DFT results

1. Ni3GaGe3 (space group R-3, no. 148): r2SCAN meta-GGA interband imaginary permittivity ε″ at 0.5 eV 30, interband imaginary permittivity ε″ at 0.75 eV 24, interband imaginary permittivity ε″ at 1 eV 24, interband imaginary permittivity ε″ at 1.25 eV 23, interband imaginary permittivity ε″ at 1.5 eV 24, interband imaginary permittivity ε″ at 2 eV 21
2. Sc4S3 (space group Cmmm, no. 65): r2SCAN meta-GGA interband imaginary permittivity ε″ at 3 eV 4.3, interband imaginary permittivity ε″ at 5 eV 4.8
3. NiPdTe2 (space group P-1, no. 2): r2SCAN meta-GGA interband imaginary permittivity ε″ at 3 eV 6.2, interband imaginary permittivity ε″ at 5 eV 7.3
4. KSrB12 (space group Fm-3m): r2SCAN meta-GGA interband imaginary permittivity ε″ at 3 eV 5.2, interband imaginary permittivity ε″ at 5 eV 5.5
5. Ag4Au8Ga (space group Pmm2): r2SCAN meta-GGA interband imaginary permittivity ε″ at 0.5 eV 184, interband imaginary permittivity ε″ at 0.75 eV 73, interband imaginary permittivity ε″ at 1 eV 39, interband imaginary permittivity ε″ at 1.25 eV 25, interband imaginary permittivity ε″ at 1.5 eV 14, interband imaginary permittivity ε″ at 2 eV 4.9
6. Ni5RuGa6 (space group Cmmm, no. 65): r2SCAN meta-GGA interband imaginary permittivity ε″ at 3 eV 9.4, interband imaginary permittivity ε″ at 5 eV 12
7. La2Pd4GaAs3 (space group P-4m2, no. 115): r2SCAN meta-GGA interband imaginary permittivity ε″ at 3 eV 9.8, interband imaginary permittivity ε″ at 5 eV 7.5
8. LaMgCu2Ge2 (space group P-3m1): r2SCAN meta-GGA interband imaginary permittivity ε″ at 3 eV 14, interband imaginary permittivity ε″ at 5 eV 10
9. Mg5Pt4In (space group P4/mmm, no. 123): r2SCAN meta-GGA interband imaginary permittivity ε″ at 3 eV 9.2, interband imaginary permittivity ε″ at 5 eV 4.5
10. TiNb4Ir5 (space group P4/mmm, no. 123): r2SCAN meta-GGA interband imaginary permittivity ε″ at 0.5 eV 71, interband imaginary permittivity ε″ at 0.75 eV 37, interband imaginary permittivity ε″ at 1 eV 21, interband imaginary permittivity ε″ at 1.25 eV 11, interband imaginary permittivity ε″ at 1.5 eV 13, interband imaginary permittivity ε″ at 2 eV 27
11. La2PdIn (space group P4/mmm): r2SCAN meta-GGA interband imaginary permittivity ε″ at 0.5 eV 44, interband imaginary permittivity ε″ at 0.75 eV 40, interband imaginary permittivity ε″ at 1 eV 31, interband imaginary permittivity ε″ at 1.25 eV 31, interband imaginary permittivity ε″ at 1.5 eV 24, interband imaginary permittivity ε″ at 2 eV 20
12. LaPdAs2 (space group Cmcm): r2SCAN meta-GGA interband imaginary permittivity ε″ at 3 eV 11, interband imaginary permittivity ε″ at 5 eV 8.0
13. BaAuSn2As (space group Cmcm, no. 63): r2SCAN+rVV10 interband imaginary permittivity ε″ at 0.5 eV 46, interband imaginary permittivity ε″ at 0.75 eV 51, interband imaginary permittivity ε″ at 1 eV 43, interband imaginary permittivity ε″ at 1.25 eV 28, interband imaginary permittivity ε″ at 1.5 eV 21, interband imaginary permittivity ε″ at 2 eV 18
14. Y2Ir2Sn (space group C2/c): r2SCAN meta-GGA interband imaginary permittivity ε″ at 0.5 eV 72, interband imaginary permittivity ε″ at 0.75 eV 38, interband imaginary permittivity ε″ at 1 eV 27, interband imaginary permittivity ε″ at 1.25 eV 22, interband imaginary permittivity ε″ at 1.5 eV 20, interband imaginary permittivity ε″ at 2 eV 17
15. Y2ScAgO (space group P4/mmm, no. 123): r2SCAN meta-GGA interband imaginary permittivity ε″ at 0.5 eV 18, interband imaginary permittivity ε″ at 0.75 eV 21, interband imaginary permittivity ε″ at 1 eV 20, interband imaginary permittivity ε″ at 1.25 eV 18, interband imaginary permittivity ε″ at 1.5 eV 18, interband imaginary permittivity ε″ at 2 eV 16
16. cubic Laves phase HfCr2: r2SCAN meta-GGA interband imaginary permittivity ε″ at 0.5 eV 49, interband imaginary permittivity ε″ at 0.75 eV 53, interband imaginary permittivity ε″ at 1 eV 50, interband imaginary permittivity ε″ at 1.25 eV 43, interband imaginary permittivity ε″ at 1.5 eV 40, interband imaginary permittivity ε″ at 2 eV 31
17. YSc2Ga4 (space group Immm): r2SCAN meta-GGA interband imaginary permittivity ε″ at 0.5 eV 35, interband imaginary permittivity ε″ at 0.75 eV 28, interband imaginary permittivity ε″ at 1 eV 24, interband imaginary permittivity ε″ at 1.25 eV 22, interband imaginary permittivity ε″ at 1.5 eV 28, interband imaginary permittivity ε″ at 2 eV 14
18. Sc4Rh3Al16 (space group P4/mmm, no. 123): r2SCAN meta-GGA interband imaginary permittivity ε″ at 0.5 eV 42, interband imaginary permittivity ε″ at 0.75 eV 35, interband imaginary permittivity ε″ at 1 eV 35, interband imaginary permittivity ε″ at 1.25 eV 31, interband imaginary permittivity ε″ at 1.5 eV 30, interband imaginary permittivity ε″ at 2 eV 24
19. Y3Ni2Si2 (space group Immm, no. 71): r2SCAN meta-GGA interband imaginary permittivity ε″ at 3 eV 8.0, interband imaginary permittivity ε″ at 5 eV 7.7
20. BaCa2MgNi (space group P4/mmm): r2SCAN meta-GGA interband imaginary permittivity ε″ at 0.5 eV 29, interband imaginary permittivity ε″ at 0.75 eV 26, interband imaginary permittivity ε″ at 1 eV 23, interband imaginary permittivity ε″ at 1.25 eV 20, interband imaginary permittivity ε″ at 1.5 eV 17, interband imaginary permittivity ε″ at 2 eV 12
21. Ca2Au3Ga6 (space group P-62m, no. 189): r2SCAN meta-GGA interband imaginary permittivity ε″ at 0.5 eV 62, interband imaginary permittivity ε″ at 0.75 eV 57, interband imaginary permittivity ε″ at 1 eV 60, interband imaginary permittivity ε″ at 1.25 eV 46, interband imaginary permittivity ε″ at 1.5 eV 29, interband imaginary permittivity ε″ at 2 eV 19
22. W4Cr3 (space group P6/mmm, no. 191): r2SCAN meta-GGA interband imaginary permittivity ε″ at 0.5 eV 90, interband imaginary permittivity ε″ at 0.75 eV 60, interband imaginary permittivity ε″ at 1 eV 54, interband imaginary permittivity ε″ at 1.25 eV 48, interband imaginary permittivity ε″ at 1.5 eV 34, interband imaginary permittivity ε″ at 2 eV 29
23. V2CrRu (space group P4/mmm): r2SCAN meta-GGA interband imaginary permittivity ε″ at 3 eV 34, interband imaginary permittivity ε″ at 5 eV 10
24. ScCo3Ge2 (space group P6/mmm, no. 191): r2SCAN meta-GGA interband imaginary permittivity ε″ at 0.5 eV 85, interband imaginary permittivity ε″ at 0.75 eV 44, interband imaginary permittivity ε″ at 1 eV 35, interband imaginary permittivity ε″ at 1.25 eV 28, interband imaginary permittivity ε″ at 1.5 eV 27, interband imaginary permittivity ε″ at 2 eV 19
25. Sr2Pt6GeSi (space group C2/m, no. 12): r2SCAN meta-GGA interband imaginary permittivity ε″ at 0.5 eV 44, interband imaginary permittivity ε″ at 0.75 eV 42, interband imaginary permittivity ε″ at 1 eV 31, interband imaginary permittivity ε″ at 1.25 eV 22, interband imaginary permittivity ε″ at 1.5 eV 20, interband imaginary permittivity ε″ at 2 eV 20
26. Ba2Au6Sn3 (space group P-62m, no. 189): r2SCAN meta-GGA interband imaginary permittivity ε″ at 0.5 eV 53, interband imaginary permittivity ε″ at 0.75 eV 36, interband imaginary permittivity ε″ at 1 eV 28, interband imaginary permittivity ε″ at 1.25 eV 23, interband imaginary permittivity ε″ at 1.5 eV 20, interband imaginary permittivity ε″ at 2 eV 12
27. Ni3Ir (space group I4/mmm, no. 139): r2SCAN meta-GGA interband imaginary permittivity ε″ at 0.5 eV 95, interband imaginary permittivity ε″ at 0.75 eV 74, interband imaginary permittivity ε″ at 1 eV 67, interband imaginary permittivity ε″ at 1.25 eV 51, interband imaginary permittivity ε″ at 1.5 eV 39, interband imaginary permittivity ε″ at 2 eV 29
28. TaNiRh2 (space group P4/mmm, no. 123): r2SCAN meta-GGA interband imaginary permittivity ε″ at 0.5 eV 13, interband imaginary permittivity ε″ at 0.75 eV 27, interband imaginary permittivity ε″ at 1 eV 26, interband imaginary permittivity ε″ at 1.25 eV 30, interband imaginary permittivity ε″ at 1.5 eV 30, interband imaginary permittivity ε″ at 2 eV 40
29. TaCoIrCu (space group F-43m, no. 216): r2SCAN meta-GGA interband imaginary permittivity ε″ at 3 eV 21, interband imaginary permittivity ε″ at 5 eV 10
30. stannite Cu2ZnGeTe4: r2SCAN+rVV10 interband imaginary permittivity ε″ at 0.5 eV 3.9, interband imaginary permittivity ε″ at 0.75 eV 6.4, interband imaginary permittivity ε″ at 1 eV 11, interband imaginary permittivity ε″ at 1.25 eV 9.2, interband imaginary permittivity ε″ at 1.5 eV 6.8, interband imaginary permittivity ε″ at 2 eV 4.1
31. Sr2Pt4Ge3P (space group P-4m2, no. 115): r2SCAN meta-GGA interband imaginary permittivity ε″ at 0.5 eV 61, interband imaginary permittivity ε″ at 0.75 eV 38, interband imaginary permittivity ε″ at 1 eV 27, interband imaginary permittivity ε″ at 1.25 eV 24, interband imaginary permittivity ε″ at 1.5 eV 23, interband imaginary permittivity ε″ at 2 eV 13
32. Rh5Ga2P (space group Pbam, no. 55): r2SCAN meta-GGA interband imaginary permittivity ε″ at 0.5 eV 67, interband imaginary permittivity ε″ at 0.75 eV 45, interband imaginary permittivity ε″ at 1 eV 39, interband imaginary permittivity ε″ at 1.25 eV 34, interband imaginary permittivity ε″ at 1.5 eV 30, interband imaginary permittivity ε″ at 2 eV 26